{"compound": "rutile GeO2", "space_group": "P42/mnm", "system": "N on O's site next to Si on Ge's site, charge 0, spin 1/2, about C2v symmetry, nucleus: O with 3 Ge at 1.87 to 1.90 Å, 2.88 Å from the atom with the most spin, mean of 2 alike", "method": "r²SCAN on HSE06 geometries", "remark": "in a test radical the isotropic part was over 25% off the all-electron value", "isotropic part of the ¹⁷O hyperfine tensor [MHz]": 3.04, "¹⁷O dipolar hyperfine coupling T (A∥ = a_iso + 2T) [MHz]": 0.30}
{"compound": "HfO2", "space_group": "Pca21", "system": "Ta on Hf's site, charge -1, spin 1, about C1 symmetry, nucleus: O with 3 Hf at 2.03 to 2.14 Å, 3.54 Å from the atom with the most spin", "method": "DFT-HSE06", "remark": "the electron may be partly the host's own", "isotropic part of the ¹⁷O hyperfine tensor [MHz]": -5.01, "¹⁷O dipolar hyperfine coupling T (A∥ = a_iso + 2T) [MHz]": -0.96, "¹⁷O quadrupolar coupling constant CQ [MHz]": 1.69, "η": 0.47, "net spin within the atom's Voronoi cell [electrons]": 0.023, "site-projected net spin of s character (PAW sphere) [electrons]": 0.001}
{"compound": "O₄SiZr", "space_group": "I4₁/amd, #141", "system": "phosphorus–nitrogen complex (PSi–NO), charge -1, spin 1/2, about C1 symmetry, nucleus: O with 1 Si at 1.61 Å and 2 Zr at 2.19 to 2.20 Å, 2.2 Å from the atom with the most spin", "method": "r²SCAN on HSE06 geometries", "remark": "this charge is never the stable one; in a test radical the isotropic part was over 25% off the all-electron value", "isotropic part of the ¹⁷O hyperfine tensor [MHz]": 2.43, "¹⁷O dipolar hyperfine coupling T (A∥ = a_iso + 2T) [MHz]": -0.92}
{"compound": "HfO₄Si", "space_group": "I4₁/amd, #141", "system": "hydrogen–lanthanum complex (Hᵢ–La_Hf), charge -1, spin 1/2, about C1 symmetry, nucleus: O with 1 Si at 1.64 Å and 2 Hf at 2.12 to 2.27 Å, 2.09 Å from the atom with the most spin", "method": "DFT-HSE06", "remark": "this charge is never the stable one", "isotropic part of the ¹⁷O hyperfine tensor [MHz]": -28.4, "¹⁷O dipolar hyperfine coupling T (A∥ = a_iso + 2T) [MHz]": -10.6, "¹⁷O quadrupolar coupling constant CQ [MHz]": -2.77, "η": 0.70, "net spin within the atom's Voronoi cell [electrons]": 0.057, "site-projected net spin of s character (PAW sphere) [electrons]": 0.004}
{"compound": "monoclinic ZrO2", "space_group": "P21/c", "system": "Nb on Zr's site next to Sr on Zr's site, charge -2, spin 1/2, about C1 symmetry, nucleus: O with 1 Nb at 2.04 Å and 2 Zr at 2.08 to 2.14 Å, 2.04 Å from the atom with the most spin", "method": "DD-PBE0 on HSE06 geometries", "isotropic part of the ¹⁷O hyperfine tensor [MHz]": 3.18, "¹⁷O dipolar hyperfine coupling T (A∥ = a_iso + 2T) [MHz]": -3.57, "¹⁷O quadrupolar coupling constant CQ [MHz]": -1.65, "net spin within the atom's Voronoi cell [electrons]": 0.033}
{"compound": "θ-Al₂O₃", "space_group": "C2/m, #12", "system": "fluorine–fluorine complex (FO–FO), charge +1, spin 1/2, on the O site with 3 Al at a mean 1.83 Å and the O site with 3 Al at a mean 1.79 Å, about C1 symmetry, nucleus: O with 3 Al at 1.76 to 1.88 Å, 3.07 Å from the atom with the most spin", "method": "r²SCAN on HSE06 geometries", "remark": "this charge is never the stable one; in a test radical the isotropic part was over 25% off the all-electron value", "isotropic part of the ¹⁷O hyperfine tensor [MHz]": -35.3, "¹⁷O dipolar hyperfine coupling T (A∥ = a_iso + 2T) [MHz]": -4.71}
{"compound": "rutile SnO2", "space_group": "P42/mnm", "system": "Zn on Sn's site, charge 0, spin 1, about C2v symmetry, nucleus: O with 2 Sn at 2.03 Å and 1 Zn at 2.08 Å, 2.92 Å from the atom with the most spin, mean of 2 alike", "method": "r²SCAN on HSE06 geometries", "remark": "a lower, rearranged state exists; in a test radical the isotropic part was over 25% off the all-electron value", "isotropic part of the ¹⁷O hyperfine tensor [MHz]": -3.62, "¹⁷O dipolar hyperfine coupling T (A∥ = a_iso + 2T) [MHz]": -3.82}
{"compound": "rutile O₂Ti", "system": "platinum dopant on a titanium site (PtTi), charge +1, spin 1/2, about C1 symmetry, nucleus: O with 3 Ti at 1.93 to 1.99 Å, 2.76 Å from the atom with the most spin, mean of 2 alike", "method": "PBEsol on HSE06 geometries", "isotropic part of the ¹⁷O hyperfine tensor [MHz]": -2.12, "¹⁷O dipolar hyperfine coupling T (A∥ = a_iso + 2T) [MHz]": -3.18, "¹⁷O quadrupolar coupling constant CQ [MHz]": 1.15, "net spin within the atom's Voronoi cell [electrons]": 0.019}
{"compound": "HfZrO4", "space_group": "Pc", "system": "Al on Zr's site next to Y on Zr's site, polar orthorhombic phase, Hf and Zr in alternate (001) planes, charge -1, spin 1/2, about C1 symmetry, nucleus: O with 1 Hf at 2.05 Å, 1 Zr at 2.12 Å and 1 Y at 2.14 Å, 2.93 Å from the atom with the most spin", "method": "r²SCAN on HSE06 geometries", "remark": "this charge is never the stable one; in a test radical the isotropic part was over 25% off the all-electron value", "isotropic part of the ¹⁷O hyperfine tensor [MHz]": -5.43, "¹⁷O dipolar hyperfine coupling T (A∥ = a_iso + 2T) [MHz]": -4.79}
{"compound": "beta-Ga₂O₃", "space_group": "C2/m, #12", "system": "magnesium–iron complex (MgGa–FeGa), charge +1, spin 3/2, on the Ga site with 6 O at a mean 2.00 Å and the Ga site with 6 O at a mean 2.00 Å, about C1 symmetry, nucleus: O with 1 Fe at 1.86 Å and 2 Ga at 1.89 to 1.91 Å, 1.86 Å from the atom with the most spin", "method": "DD-PBE0 on HSE06 geometries", "remark": "the ground state is unsure", "isotropic part of the ¹⁷O hyperfine tensor [MHz]": -6.89, "¹⁷O dipolar hyperfine coupling T (A∥ = a_iso + 2T) [MHz]": -4.71, "¹⁷O quadrupolar coupling constant CQ [MHz]": 7.24, "net spin within the atom's Voronoi cell [electrons]": 0.035}
{"compound": "MgO", "system": "scandium–fluorine complex (ScMg–FO), charge +1, spin 1/2, about C2v symmetry, nucleus: O with 5 Mg at 2.04 to 2.13 Å and 1 Sc at 2.20 Å, 2.2 Å from the atom with the most spin, mean of 2 alike", "method": "DD-PBE0 on HSE06 geometries", "isotropic part of the ¹⁷O hyperfine tensor [MHz]": -0.01, "¹⁷O dipolar hyperfine coupling T (A∥ = a_iso + 2T) [MHz]": -4.73, "¹⁷O quadrupolar coupling constant CQ [MHz]": -0.49, "net spin within the atom's Voronoi cell [electrons]": 0.042}
{"compound": "α-quartz O₂Si", "space_group": "P3₂21, #154", "system": "vacancy–sulfur complex (VSi–SO), charge -1, spin 1/2, about C1 symmetry, nucleus: O with 1 Si at 1.58 Å, 2.22 Å from the atom with the most spin", "method": "DFT-HSE06", "remark": "this charge is never the stable one", "isotropic part of the ¹⁷O hyperfine tensor [MHz]": -137, "¹⁷O dipolar hyperfine coupling T (A∥ = a_iso + 2T) [MHz]": -46.0, "¹⁷O quadrupolar coupling constant CQ [MHz]": -5.12, "η": 0.79, "net spin within the atom's Voronoi cell [electrons]": 0.287, "site-projected net spin of s character (PAW sphere) [electrons]": 0.018}
{"compound": "cubic O₃Y₂", "system": "vacancy–calcium complex (VO–CaY), charge 0, spin 1/2, on the Y site with 6 O at a mean 2.28 Å, about C1 symmetry, nucleus: O with 4 Y at 2.26 to 2.33 Å, 2.3 Å from the atom with the most spin", "method": "DFT-HSE06", "isotropic part of the ¹⁷O hyperfine tensor [MHz]": -8.76, "¹⁷O dipolar hyperfine coupling T (A∥ = a_iso + 2T) [MHz]": -1.85, "¹⁷O quadrupolar coupling constant CQ [MHz]": -0.99, "η": 0.57, "net spin within the atom's Voronoi cell [electrons]": 0.035, "site-projected net spin of s character (PAW sphere) [electrons]": 0.001}
{"compound": "OZn", "system": "sulfur–copper complex (SO–CuZn), charge +2, spin 1/2, about C1 symmetry, nucleus: O with 4 Zn at 1.94 to 1.99 Å, 5.43 Å from the atom with the most spin", "method": "PBEsol on HSE06 geometries", "isotropic part of the ¹⁷O hyperfine tensor [MHz]": -8.93, "¹⁷O dipolar hyperfine coupling T (A∥ = a_iso + 2T) [MHz]": -3.32, "¹⁷O quadrupolar coupling constant CQ [MHz]": -0.80, "net spin within the atom's Voronoi cell [electrons]": 0.022}
{"compound": "tetragonal O₃SrTi", "system": "nickel dopant on a titanium site (NiTi), charge -1, spin 1/2, about C1 symmetry, nucleus: O with 1 Ti at 1.91 Å, 1 Ni at 1.94 Å and 4 Sr at 2.66 to 2.79 Å, 1.94 Å from the atom with the most spin", "method": "PBEsol on HSE06 geometries", "remark": "some of the distortion may be the host's own", "isotropic part of the ¹⁷O hyperfine tensor [MHz]": -14.1, "¹⁷O dipolar hyperfine coupling T (A∥ = a_iso + 2T) [MHz]": -1.97, "¹⁷O quadrupolar coupling constant CQ [MHz]": -4.60, "net spin within the atom's Voronoi cell [electrons]": 0.007}